AlInPSb in P21/m, No. 11, (001) plane strained biaxially by -1% | DFT-PBEsol | density of states within about 0.2 eV of the Fermi level: 0.289 states/eV per atom | energy relative to the unstrained cell: 1.547 meV/atom | mean in-plane stress, positive in tension: -1.185 GPa
AlMn3Cr2 in P4/mmm, No. 123, +1.5% (100) biaxial strain, out-of-plane dimension fixed | DFT (r2SCAN) | density of states within about 0.2 eV of the Fermi level: 0.511 states/eV per atom | energy relative to the unstrained cell: 9.011 meV/atom | mean in-plane stress, positive in tension: 8.432 GPa
WLaO4 in Cmmm, No. 65 | hybrid DFT (HSE06) | density of states within about 0.2 eV of the Fermi level: 0.337 states/eV per atom | shear modulus (Hill average): 56.04 GPa | Young's modulus (Hill average): 152.0 GPa | Poisson's ratio (Hill average): 0.356 | longitudinal speed of sound in a polycrystal: 5.798 km/s | transverse speed of sound in a polycrystal: 2.740 km/s
SrNi2Si2 in I4/mmm | DFT-PBEsol | density of states within about 0.2 eV of the Fermi level: 0.614 states/eV per atom | shear modulus (Hill average): 52.88 GPa | Young's modulus (Hill average): 131.9 GPa | elastic constant C11: 191.9 GPa | elastic constant C12: 40.42 GPa | elastic constant C13: 58.60 GPa